{"formula": "Na5LaW4O16", "sg": "I41/a", "case": "temperature: 300", "xc": "Boltzmann equation in r2SCAN", "max/min LTC anisotropy at room temperature (DFT-r2SCAN + BTE)": 1.19, "mean relative phonon linewidth at room temperature (r2SCAN) [%]": 6.3, "wave-like tunneling fraction of the lattice thermal conductivity at room temperature calculated with r2SCAN [%]": 62}
{"formula": "rhombohedral GaF3", "xc": "r²SCAN", "max/min LTC anisotropy at room temperature (DFT-r2SCAN + BTE)": 1.53, "lattice thermal conductivity along the least conductive direction at room temperature (BTE, r2SCAN) [W/m-K]": 9.95, "mean relative phonon linewidth at room temperature (r2SCAN) [%]": 1.9, "phonon thermal conductivity κph in the direction where it is highest, from the Boltzmann equation with r2SCAN at room temperature [W/m-K]": 15.22, "MFP below which phonons contribute 50% of κ_lat at room temperature (r²SCAN, BTE) [nm]": 25.1, "mean κ_lat at room temperature with no phonon–isotope scattering (r2SCAN phonon BTE) [W/m-K]": 11.74}
{"formula": "SrMg2Sb2", "sg": "P-3m1", "case": "temperature: 300, grain: 50", "xc": "r2SCAN+rVV10", "max/min LTC anisotropy at room temperature (DFT-r2SCAN + BTE)": 1.06, "mean κ_lat at room temperature with no phonon–isotope scattering (r2SCAN phonon BTE) [W/m-K]": 8.26, "off-diagonal share of the lattice thermal conductivity at room temperature from r2SCAN Boltzmann transport [%]": 1, "τ_4ph⁻¹/τ_tot⁻¹ for heat-carrying modes (r2SCAN-BTE, T = 300 K) [%]": 11, "fraction of lattice thermal conductivity κL retained in 50 nm grains at room temperature in r2SCAN with van der Waals interactions [%]": 51}
{"formula": "PbB2O3F2", "sg": "P31m", "xc": "r²SCAN", "max/min LTC anisotropy at room temperature (DFT-r2SCAN + BTE)": 2.50, "lattice thermal conductivity along the least conductive direction at room temperature (BTE, r2SCAN) [W/m-K]": 4.07, "mean relative phonon linewidth at room temperature (r2SCAN) [%]": 1.2, "phonon thermal conductivity κph in the direction where it is highest, from the Boltzmann equation with r2SCAN at room temperature [W/m-K]": 10.18, "MFP below which phonons contribute 50% of κ_lat at room temperature (r²SCAN, BTE) [nm]": 29.0, "mean κ_lat at room temperature with no phonon–isotope scattering (r2SCAN phonon BTE) [W/m-K]": 8.25}
{"formula": "RbCaI3", "sg": "Pnma", "case": "temperature: 300", "xc": "r²SCAN", "max/min LTC anisotropy at room temperature (DFT-r2SCAN + BTE)": 1.28, "off-diagonal share of the lattice thermal conductivity at room temperature from r2SCAN Boltzmann transport [%]": 35, "τ_4ph⁻¹/τ_tot⁻¹ for heat-carrying modes (r2SCAN-BTE, T = 300 K) [%]": 25}
{"formula": "chalcopyrite AgGaSe2", "case": "temperature: 300", "xc": "r²SCAN", "max/min LTC anisotropy at room temperature (DFT-r2SCAN + BTE)": 1.12, "off-diagonal share of the lattice thermal conductivity at room temperature from r2SCAN Boltzmann transport [%]": 16, "τ_4ph⁻¹/τ_tot⁻¹ for heat-carrying modes (r2SCAN-BTE, T = 300 K) [%]": 34}
{"formula": "cubic perovskite PbGeO3", "xc": "r²SCAN", "max/min LTC anisotropy at room temperature (DFT-r2SCAN + BTE)": 1.00, "lattice thermal conductivity along the least conductive direction at room temperature (BTE, r2SCAN) [W/m-K]": 3.97, "mean relative phonon linewidth at room temperature (r2SCAN) [%]": 5.7, "phonon thermal conductivity κph in the direction where it is highest, from the Boltzmann equation with r2SCAN at room temperature [W/m-K]": 3.97, "MFP below which phonons contribute 50% of κ_lat at room temperature (r²SCAN, BTE) [nm]": 2.0, "mean κ_lat at room temperature with no phonon–isotope scattering (r2SCAN phonon BTE) [W/m-K]": 3.99}